## hexagonal YNiGa (space group P-62m)
r2SCAN results
reflectance dip wavelength: 740 nm
reflectance at the dip: 48 %